Calculated properties

With hybrid DFT (HSE06), we obtain for the (001) surface of Ca2MnWO6 (P21/c) (ending in O over O and MnW, from the bulk band edges) an E_vac − E_VBM of 5.97 eV.

Calculations on the tetragonal La2BiN (1 0 1) surface (P4/nmm, No. 129) (outermost layer La, subsurface N) with r²SCAN+rVV10 yield a La surface-atom displacement along the outward normal, referenced to the slab center of -0.39 angstrom.

With r²SCAN+rVV10, we obtain for monoclinic BiHgO2Cl (P21/m, No. 11) a calculated band gap of 2.38 eV.

Calculations on the stillwellite-type BaBAsO5 (10-10) surface (outermost layer O, subsurface O and BaAs) with DFT (r2SCAN) yield an occupied surface-state energy referenced to the valence band top of 0.26 eV and an isotropic surface stress f (tensile positive) of 0.9 N/m.

With hybrid DFT (HSE06), we obtain for the monoclinic LaP2 (0 1 0) surface (Cc, No. 9) (outermost layer La2P, subsurface 2 P, from the bulk band edges) an EA of 2.46 eV.

Calculations on F_O-F_O in baddeleyite (ZrO2) with DFT (r2SCAN) yield a pairing energy for (F_O-F_O)^{2+} formed from F_O^{+} + F_O^{+} (positive means attraction) of -0.18 eV.

Calculations on the (001) surface of Ge3Si (P-4m2) (ending in Ge over Si, from the bulk band edges) with DFT (r2SCAN) yield an E_vac − E_VBM of 4.76 eV.

Calculations on Be_Ga-Sn_Ga in wurtzite GaN (P63mc, No. 186) with DFT (r2SCAN) yield a lowest total energy found for defects 4.5 Å apart minus that of the nearest pair in the 0 charge state of 0.19 eV.